Computed values

Crystal & Space group & Case & Theory & Remark & CBM depth below vacuum [eV] & experiment \\
\hline
InGaP2 & Cm & (010) surface, 10.0 Å film & DFT-PBEsol & - & 4.3 & - \\
Sr2ZnNAs & No. 11 & (010) face, 8.0 Å film & N12-SX & - & 2.2 & - \\
ZrTeHI & - & Sb substitutional on Te (SbTe) in a sheet, 1 in 9 & HSEsol & doubtful & 3.9 & - \\
Ba2Ag2S2Se & No. 12 & (001) face, 17.8 Å film & rev-vdW-DF2 & - & 3.5 & - \\
RaFAt & No. 129 & (101) face, 8.3 Å film & DFT-PBEsol & - & 1.5 & - \\
Ba2SiO4 & No. 11 & (010) face, 11.4 Å film & DFT-HSE06 & - & 1.4 & - \\
MgIn2Po4 & I-42m & (101) surface, 17.1 Å film & DFT (LDA) & - & 4.5 & - \\
LaCO & C2/m & (010) surface, 4.0 Å film & optB88-vdW & - & 1.6 & - \\
hexagonal Gd2O3 & No. 164 & (11-20) face, 5.6 Å film & PBEsol+SOC & - & 1.9 & Gd2O3 (Ia-3): electron affinity 2.5 eV \\
ZrSn2SSe5 & No. 8 & 2D slab, 2 layers & mBEEF & doubtful & 5.7 & - \\
Cu2SnCl6 & - & 2D slab & DFT-r2SCAN & - & 5.0 & - \\
Sn2HfSiO6 & No. 146 & 2D slab, 1 layer & optB88-vdW & - & 1.8 & - \\
KLiPdCl6 & No. 149 & (11-20) face, 9.4 Å film & optB88-vdW & - & 7.0 & - \\
InSbTe3 & No. 62 & 2D slab, 4 layers & rVV10 & - & 4.7 & - \\
Mg3S2Se & No. 9 & (010) face, 12.2 Å film & DFT-HSE06 & - & 3.0 & - \\
Bi2Sb2S3Te3 & No. 10 & 2D slab, 2 layers & DFT (LDA) & - & 4.9 & - \\
SnBiSbTe4 & - & 2D slab & DFT-PBEsol & - & 4.3 & - \\
CuInS2 & - & slab cut parallel to the (010) plane, about 8 Å thick (on the ordered crystal's own axes), with O for the outermost S & HISS & - & 3.9 & - \\
Cs2TiF4Cl2 & No. 12 & (010) face, 3.4 Å film & DFT-HSE06 & - & 2.9 & - \\
orthorhombic CaTiO3 & Pnma & (001) surface, 8.0 Å film & DFT (LDA) & - & 4.3 & - \\
Tl2ZrBr6 & No. 148 & 2D slab, 3 layers & mTASK & - & 3.3 & - \\
NaGaAs & C2/m & (001) surface, 7.1 Å film & DFT-PBEsol & - & 2.6 & - \\
Ba3AlN3 & P63/m & (0001) surface, 11.1 Å film & PBEsol+D3(BJ) & - & 1.7 & - \\
InGaSe3 & Cc & (010) surface, 11.9 Å film & DFT-PBEsol & - & 4.6 & - \\
In4PAsSb2 & No. 156 & (11-20) face, 11.0 Å film & HISS+SOC & - & 3.8 & - \\
Cu2ZnSiSSe3 & No. 8 & (010) face, 11.5 Å film & DFT-r2SCAN & - & 4.0 & - \\
Bi2Se2Te & - & 2D slab & r²SCAN+rVV10 & doubtful & 4.5 & - \\
LuBiO4 & No. 13 & (010) face, 10.8 Å film & HISS & doubtful: the cells may differ in a second way, such as a distortion that only some of them made, so their differences needn't come from the stated change & 5.7 & - \\
MgHgI2 & No. 166 & (11-20) face, 10.2 Å film & DFT-HSE06 & - & 2.7 & - \\
SrTe3 & No. 113 & (100) face, 11.6 Å film & PBEsol+D3(BJ) & - & 4.2 & - \\
Cd3S2Se & Cc & (010) surface, 3.6 Å film & BLYP+D3 & - & 3.3 & - \\
MgZnSSe & No. 186 & (10-10) face, 6.9 Å film & N12-SX & - & 3.2 & - \\